{"formula": "Au", "sg": "Fm-3m", "case": "Co substituting for Au at an intrinsic stacking fault (ISF) on (111)", "xc": "r²SCAN", "remark": "not checked against measurements", "segregation energy at the site closest to the fault plane (negative = bound) [eV]": 0.069, "segregation energy at the lowest-energy site near the fault (negative = bound) [eV]": 0.002}
{"formula": "ZnSe", "sg": "F-43m", "case": "Se vacancy at the coherent twin boundary on (111), a rotation twin, charge 0", "xc": "PBEsol on r²SCAN geometries", "remark": "not checked against measurements", "segregation energy at the site closest to the fault plane (negative = bound) [eV]": -0.010, "segregation energy at the lowest-energy site near the fault (negative = bound) [eV]": -0.064}
{"formula": "InN", "sg": "P63mc", "case": "Sn substituting for N at the I2 intrinsic stacking fault on (0001), charge state -1", "xc": "HSE06 on r²SCAN geometries", "remark": "not checked against measurements", "dopant segregation energy at the site closest to the fault plane, taken from the side of the polar fault with the lower dopant energy, negative values meaning segregation is favored [eV]": -0.169}
{"formula": "Ag", "sg": "Fm-3m", "case": "Ag vacancy at an intrinsic stacking fault on the (111) plane", "xc": "r²SCAN (VASP)", "remark": "not checked against measurements", "segregation energy at the site closest to the fault plane (negative = bound) [eV]": -0.004}
{"formula": "one Br atom filling a single Si vacancy 0.6 Å beneath the Co/Si-terminated (100) facet of CoSi", "case": "bromine relaxes away from the ideal site", "xc": "BEEF-vdW on rescaled rev-vdW-DF2 geometries", "remark": "the same calculation in rev-vdW-DF2 missed its lab check on pure metals", "energy of the impurity at this site relative to the same kind of site 4.4 Å deep (negative means more stable here) [eV]": -4.48}
{"formula": "Cu", "sg": "Fm-3m", "case": "Pd solute atom at an Cu lattice site, coherent TB on (111),", "xc": "r²SCAN", "remark": "not checked against measurements", "segregation energy at the site closest to the fault plane (negative = bound) [eV]": 0.001, "segregation energy at the lowest-energy site near the fault (negative = bound) [eV]": -0.001}
{"formula": "RuAl", "sg": "Pm-3m", "case": "substitutional Mg on the Al sublattice at an anti-phase boundary on (110), 1/2[1-11] shift, after a sideways translation away from the ideal geometry", "xc": "RPBE on r²SCAN geometries", "remark": "not checked against measurements", "segregation energy at the site closest to the fault plane (negative = bound) [eV]": -0.408}
{"formula": "Pt", "sg": "Fm-3m", "case": "Li on Pt's site at the top of the slip by 1/6[11-2] on (111)", "xc": "RPBE on r²SCAN geometries", "remark": "not checked against measurements", "segregation energy at the site closest to the fault plane (negative = bound) [eV]": 0.042, "segregation energy at the lowest-energy site near the fault (negative = bound) [eV]": -0.042}
{"formula": "SiC", "sg": "P63mc", "case": "silicon occupying the carbon site at a single Shockley fault with (3,1) stacking on the (0001) plane, 4H stacking, Zhdanov indices ordered towards the Si face, total charge 0 e", "xc": "PBEsol on rescaled r²SCAN geometries (VASP)", "remark": "not checked against measurements", "segregation energy E_seg from a cubic site in the bulk to the site nearest the stacking-fault plane (negative values indicate attraction) [eV]": 0.009}
{"formula": "CdTe", "sg": "F-43m", "case": "Al on Cd's site at the coherent twin boundary on (111), a rotation twin, charge +1", "xc": "r²SCAN", "remark": "not checked against measurements", "dopant segregation energy at the site closest to the fault plane, taken from the side of the polar fault with the lower dopant energy, negative values meaning segregation is favored [eV]": 0.013, "minimum segregation energy over sites near the planar fault, for the side of the polar fault on which the defect has the lower energy, negative if bound to the fault [eV]": -0.003}
{"formula": "WSi2", "sg": "I4/mmm", "case": "W vacancy at the stacking fault on (110), with a shift of 1/4[1-11]", "xc": "RPBE on r²SCAN geometries", "remark": "not checked against measurements", "segregation energy at the site closest to the fault plane (negative = bound) [eV]": 0.066, "segregation energy at the lowest-energy site near the fault (negative = bound) [eV]": -0.385}
{"formula": "Al", "sg": "Fm-3m", "case": "Bi solute atom at an Al lattice site, coherent TB on (111),", "xc": "PBEsol on rescaled r²SCAN geometries (VASP)", "remark": "not checked against measurements", "segregation energy at the site closest to the fault plane (negative = bound) [eV]": -0.126}
{"formula": "substitutional Br on one Si site 1.5 Å below the Si-terminated IrSi(011) surface", "case": "indexed with b < a < c", "xc": "rev-vdW-DF2", "remark": "this method missed its lab check on pure metals; metastable, as the impurity lies over 1 eV lower away from the site; reference state: a whole plane shifted sideways, so it may depend on the slab's size", "energy of the impurity at this site relative to the same kind of site 4.5 Å deep (negative means more stable here) [eV]": -0.01}
{"formula": "Ge", "sg": "Fd-3m", "case": "Cu interstitial at the (111) intrinsic stacking fault, charge state +1", "xc": "PBEsol on rescaled r²SCAN geometries (VASP)", "remark": "not checked against measurements", "segregation energy at the lowest-energy site in the fault (negative = bound) [eV]": -0.142}
{"formula": "GaAs", "sg": "F-43m", "case": "Zn substituting for Ga at an intrinsic stacking fault (ISF) on (111), charge state -1", "xc": "HSE06 on r²SCAN geometries (VASP)", "remark": "not checked against measurements; uncertain by about 0.005 eV from the potential step across the fault", "dopant segregation energy at the site closest to the fault plane, taken from the side of the polar fault with the lower dopant energy, negative values meaning segregation is favored [eV]": 0.007, "minimum segregation energy over sites near the planar fault, for the side of the polar fault on which the defect has the lower energy, negative if bound to the fault [eV]": 0.000}
{"formula": "InP", "sg": "F-43m", "case": "Zr on In's site at the antiphase boundary on (110), after sliding sideways from the ideal structure, charge +1", "xc": "r²SCAN", "remark": "not checked against measurements; the reference site may not be converged", "segregation energy at the site closest to the fault plane (negative = bound) [eV]": 0.861, "segregation energy at the lowest-energy site near the fault (negative = bound) [eV]": -0.025}
{"formula": "NiAl", "sg": "Pm-3m", "case": "Nb on Al's site at the antiphase boundary on (110), with a shift of 1/2[1-11], after sliding sideways from the ideal structure", "xc": "r²SCAN", "remark": "not checked against measurements", "segregation energy at the site closest to the fault plane (negative = bound) [eV]": -0.281}
{"formula": "Ir", "sg": "Fm-3m", "case": "Hf on Ir's site at the intrinsic stacking fault on (111)", "xc": "PBEsol on r²SCAN geometries", "remark": "not checked against measurements", "segregation energy at the site closest to the fault plane (negative = bound) [eV]": -0.356}
{"formula": "Mo_Ti in the outermost atomic layer of Ti(0001)", "xc": "rev-vdW-DF2", "remark": "this method missed its lab check on pure metals; magnetic, but relaxed without spin; reference state: run without spin, though it may be magnetic", "energy of the impurity at this site relative to the same kind of site 4.5 Å deep (negative means more stable here) [eV]": -0.14}
{"formula": "AlN", "sg": "F-43m", "case": "As on N's site at the intrinsic stacking fault on (111), charge 0", "xc": "PBEsol on rescaled r²SCAN geometries (VASP)", "remark": "not checked against measurements", "segregation energy at the site closest to the fault plane (negative = bound) [eV]": 0.240, "segregation energy at the lowest-energy site near the fault (negative = bound) [eV]": -0.062}
{"formula": "Zr", "sg": "P63/mmc", "case": "Cr substituting for Zr at the I2 intrinsic stacking fault on (0001)", "xc": "PBEsol on r²SCAN geometries", "remark": "not checked against measurements", "segregation energy at the site closest to the fault plane (negative = bound) [eV]": 0.030, "segregation energy at the lowest-energy site near the fault (negative = bound) [eV]": -0.092}
{"formula": "W", "sg": "Im-3m", "case": "Ti solute atom at an W lattice site, coherent TB on (112),", "xc": "PBEsol on r²SCAN geometries", "remark": "not checked against measurements", "segregation energy at the site closest to the fault plane (negative = bound) [eV]": 0.144}
{"formula": "TiN", "sg": "Fm-3m", "case": "Ru substituting for Ti at the unstable stacking fault for 1/2[1-10] slip on (110)", "xc": "PBEsol on r²SCAN geometries", "remark": "not checked against measurements; the reference site may not be converged", "segregation energy at the site closest to the fault plane (negative = bound) [eV]": -1.050}
{"formula": "Rh", "sg": "Fm-3m", "case": "Ca on Rh's site at the intrinsic stacking fault on (111)", "xc": "PBEsol on r²SCAN geometries", "remark": "not checked against measurements", "segregation energy at the site closest to the fault plane (negative = bound) [eV]": -0.232}